DFT results

Task: estimate the r²SCAN result for TiNbGa$_2$ in I4/mmm.
Answer: D$_{calc}$ 7.35 g cm⁻³, formation energy ΔE$_{cp}$ relative to the most competing phases 34 meV atom⁻¹, cohesive energy E$_c$ 4.65 eV/atom and D(E$_F$) 0.46 per eV per atom

Q: What does r²SCAN give for BaTl in I4/mmm?
A: The D$_{calc}$ is 7.50 g cm⁻³, the formation energy ΔE$_{cp}$ relative to the most competing phases is 6 meV atom⁻¹, the cohesive energy E$_c$ is 2.59 eV/atom and the D(E$_F$) is 0.64 per eV per atom.

Task: estimate the r2SCAN+U result for NbReO$_6$ in P4.
Answer: D$_{calc}$ 5.59 g cm⁻³ and formation energy ΔE$_{cp}$ relative to the most competing phases 7 meV atom⁻¹

Task: estimate the r²SCAN result for Na$_5$AuSb$_2$ in R$\bar{3}$m.
Answer: D$_{calc}$ 4.22 g cm⁻³ and cohesive energy E$_c$ 2.29 eV/atom

Task: estimate the r²SCAN result for YCoSi$_2$ in Cmcm.
Answer: D$_{calc}$ 5.26 g cm⁻³, formation energy ΔE$_{cp}$ relative to the most competing phases -6 meV atom⁻¹, cohesive energy E$_c$ 5.29 eV/atom and D(E$_F$) 0.44 per eV per atom

Task: estimate the r²SCAN result for Hf$_2$MnFe$_4$Pt in Fd$\bar{3}$m.
Answer: D$_{calc}$ 11.62 g cm⁻³, formation energy ΔE$_{cp}$ relative to the most competing phases 222 meV atom⁻¹, cohesive energy E$_c$ 5.23 eV/atom and D(E$_F$) 0.92 per eV per atom

Q: What does r2SCAN+rVV10 give for hexagonal Na$_3$Bi in P6$_3$/mmc?
A: The D$_{calc}$ is 3.81 g cm⁻³, the formation energy ΔE$_{cp}$ relative to the most competing phases is -127 meV atom⁻¹ and the cohesive energy E$_c$ is 1.98 eV/atom.
When Na3Bi (P63/mmc) is measured, the density is 3.7 g/cm³ (hexagonal, calculated density).

Q: What does r2SCAN+U+rVV10 give for MnPdCl6 in R-3?
A: The D$_{calc}$ is 3.61 g cm⁻³ and the formation energy ΔE$_{cp}$ relative to the most competing phases is 31 meV atom⁻¹.

Task: estimate the r2SCAN+rVV10 result for trirutile-type LiFe$_2$F$_6$.
Answer: D$_{calc}$ 3.98 g cm⁻³, formation energy ΔE$_{cp}$ relative to the most competing phases -26 meV atom⁻¹ and cohesive energy E$_c$ 4.60 eV/atom

Q: What does r²SCAN give for PbTh$_2$O$_4$F$_2$ in Pmmn?
A: The D$_{calc}$ is 9.23 g cm⁻³, the formation energy ΔE$_{cp}$ relative to the most competing phases is 52 meV atom⁻¹ and the cohesive energy E$_c$ is 6.69 eV/atom.

Q: What does r²SCAN give for LaWN$_3$ in Pnma?
A: The D$_{calc}$ is 9.56 g cm⁻³, the formation energy ΔE$_{cp}$ relative to the most competing phases is 42 meV atom⁻¹, the cohesive energy E$_c$ is 6.43 eV/atom and the D(E$_F$) is 0.10 per eV per atom.

Task: estimate the GGA-PBE result for K4MgAs2 in P-4m2.
Answer: D$_{calc}$ 2.52 g cm⁻³, formation energy ΔE$_{cp}$ relative to the most competing phases 290 meV atom⁻¹, cohesive energy E$_c$ 1.76 eV/atom and D(E$_F$) 0.04 per eV per atom

Task: estimate the r²SCAN result for MgSnF$_6$ in R$\bar{3}$.
Answer: D$_{calc}$ 3.98 g cm⁻³, formation energy ΔE$_{cp}$ relative to the most competing phases -94 meV atom⁻¹ and cohesive energy E$_c$ 4.45 eV/atom

Q: What does r²SCAN give for LuNiSi in Pnma?
A: The D$_{calc}$ is 9.11 g cm⁻³, the formation energy ΔE$_{cp}$ relative to the most competing phases is -36 meV atom⁻¹, the cohesive energy E$_c$ is 5.42 eV/atom and the D(E$_F$) is 0.46 per eV per atom.

Task: estimate the r2SCAN+rVV10 result for PtGa$_2$I$_8$ in C2/m.
Answer: D$_{calc}$ 5.21 g cm⁻³, formation energy ΔE$_{cp}$ relative to the most competing phases 12 meV atom⁻¹ and cohesive energy E$_c$ 2.60 eV/atom

Task: estimate the r2SCAN+U result for LiCoPO$_4$ in P2$_1$.
Answer: D$_{calc}$ 3.16 g cm⁻³

Task: estimate the r2SCAN+rVV10 result for Cs$_2$PbBr$_2$Cl$_4$ in I4/mmm.
Answer: D$_{calc}$ 4.39 g cm⁻³, formation energy ΔE$_{cp}$ relative to the most competing phases 8 meV atom⁻¹ and cohesive energy E$_c$ 2.99 eV/atom

Task: estimate the r²SCAN result for Na$_2$ZnCl$_4$ in Fd$\bar{3}$m.
Answer: D$_{calc}$ 2.57 g cm⁻³, formation energy ΔE$_{cp}$ relative to the most competing phases 22 meV atom⁻¹ and cohesive energy E$_c$ 3.05 eV/atom

Task: estimate the r2SCAN+rVV10 result for Ni$_2$Te in R$\bar{3}$m.
Answer: D$_{calc}$ 7.80 g cm⁻³, formation energy ΔE$_{cp}$ relative to the most competing phases 25 meV atom⁻¹, cohesive energy E$_c$ 4.22 eV/atom and D(E$_F$) 0.59 per eV per atom

Task: estimate the r2SCAN+rVV10 result for Pb$_3$C$_{12}$ClF$_5$ in P1.
Answer: D$_{calc}$ 5.25 g cm⁻³, formation energy ΔE$_{cp}$ relative to the most competing phases 40 meV atom⁻¹ and cohesive energy E$_c$ 6.13 eV/atom

Q: What does GGA-PBE give for Zr$_2$CS MAX phase?
A: The D$_{calc}$ is 6.07 g cm⁻³, the formation energy ΔE$_{cp}$ relative to the most competing phases is -127 meV atom⁻¹, the cohesive energy E$_c$ is 7.22 eV/atom and the D(E$_F$) is 0.18 per eV per atom.
Experimentally, it has a density of 6.2 g/cm³ (theoretical density from lattice parameters).

Task: estimate the GGA-PBE result for β1-NdMg$_3$.
Answer: D$_{calc}$ 3.53 g cm⁻³, formation energy ΔE$_{cp}$ relative to the most competing phases -34 meV atom⁻¹ and D(E$_F$) 0.52 per eV per atom

Task: estimate the r2SCAN+rVV10 result for TiNi3P in P4/nmm.
Answer: D$_{calc}$ 7.33 g cm⁻³, formation energy ΔE$_{cp}$ relative to the most competing phases 65 meV atom⁻¹, cohesive energy E$_c$ 5.29 eV/atom and D(E$_F$) 0.84 per eV per atom

Task: estimate the r²SCAN result for Sr$_2$YRuO$_6$ in P1.
Answer: D$_{calc}$ 5.55 g cm⁻³, formation energy ΔE$_{cp}$ relative to the most competing phases 72 meV atom⁻¹ and cohesive energy E$_c$ 5.77 eV/atom